compound  space group  theory  result
Na2ScIO6  R-3  a symmetry test for piezoelectricity  abs(d33) 0.0 pC/N; largest squared coupling factor of the longitudinal thickness mode 0.0 %; maximum longitudinal piezoelectric strain coefficient 0.0 pC/N; highest longitudinal piezoelectric stress constant 0.00 C m⁻²; largest transverse piezoelectric stress coefficient e31,f of a film clamped in plane 0.00 C m⁻²; g33,max 0 mV m/N
LiF  R3m  r2SCAN, for one domain at 0 K  abs(d33) 24.8 pC/N
BaGaO(BO3)  P3  r2SCAN, for one domain at 0 K  abs(d33) 50.8 pC/N
Sr2WO5  Pna2_1  r2SCAN, for one domain at 0 K  abs(d33) 21.8 pC/N
Er3AuGeS7  P63  PBEsol, for one domain at 0 K  abs(d33) 22.9 pC/N
Li5BaF7  P31c  r2SCAN, for one domain at 0 K  abs(d33) 14.6 pC/N
NaLiTa2O4  R3m  r2SCAN, for one domain at 0 K  abs(d33) 0.3 pC/N
In2AlF9  P321  r2SCAN, for one domain at 0 K  abs(d33) 0.0 pC/N
MoO2F2  Cc  r2SCAN, for one domain at 0 K  abs(d33) 24.0 pC/N
Na2GaAlSi2O8  P-4  r2SCAN, for one domain at 0 K  abs(d33) 0.0 pC/N
CaCO3  R32  PBEsol, for one domain at 0 K  abs(d33) 0.0 pC/N
benitoite-type BaTiSi3O9  -  r2SCAN, for one domain at 0 K  abs(d33) 0.0 pC/N